Compound; Space group; System; Functional; Result; expt.
C5CuFeN6O; I4mm, no. 107; +2.4% biaxial strain in the (001) plane, other dimensions held; r2SCAN meta-GGA; "maximum atom-resolved spin moment 0.747 μ_B; energy difference ΔE with respect to the unstrained lattice 11.40 meV per atom; mean in-plane stress σ∥ (positive = tensile) 3.621 GPa"; -
chalcopyrite AgGaSe2; -; -; MACE-MPA-0 (machine-learned potential); softest optical mode frequency at q = 0 (negative if unstable) 26.84 cm⁻¹; -
RhS2Te; C2/m, no. 12; -; HSE06 hybrid DFT; "average DOS within approximately ±0.2 eV of the Fermi level 0.244 states/eV per atom; average Fermi velocity 7.283 10⁵ m/s; G_VRH 14.83 GPa; polycrystalline Young's modulus (Hill) 42.40 GPa; Poisson's ratio νH in the Hill approximation 0.429; longitudinal wave velocity of the polycrystalline aggregate 4.525 km s⁻¹"; -
Ta3W; Cmcm, no. 63; -; PET-OMat-S (machine-learned potential); mean atomic volume 17.7 Å³/atom; -
CdMg3; Fm-3m, no. 225; -; r2SCAN meta-GGA; softest optical mode frequency at q = 0 (negative if unstable) 116.2 cm⁻¹; -
ScAsSe; I4/mmm; -; HSE06 hybrid DFT; "C44 39.67 GPa; Poisson's ratio νH in the Hill approximation 0.261; longitudinal wave velocity of the polycrystalline aggregate 5.330 km s⁻¹; polycrystalline shear wave velocity 3.030 km s⁻¹; Debye temperature derived from elastic moduli 372.7 K"; -
Cl2Hg2P; C2/m, no. 12; -; GGA-PBEsol; formation enthalpy -0.49 eV per atom; -
Al2AuCu5; I4/mmm, no. 139; -; MACE-MPA-0 (machine-learned potential); mean atomic volume 13.3 Å³/atom; -
Mg2PtSr; R3m, no. 160; -; GGA-PBEsol; Debye temperature derived from elastic moduli 195.7 K; -
In5GaN4As2; P1; -; r2SCAN meta-GGA; formation enthalpy -0.09 eV per atom; -
CdMgSe7Zn5; R3m, no. 160; -; r2SCAN meta-GGA; mean atomic volume 24.0 Å³/atom; -
F6Li2Si; P-31m, no. 162; -; r2SCAN meta-GGA; "density ρ 3.226 g/cc; avg. NN distance rNN 1.770 Å; cell length a 4.678 Å; c 4.236 Å; Si-site bond length averaged over the 6 nearest neighbours 1.703 Å"; F6Li2Si (hexagonal, P321): density 2.8 g/cm³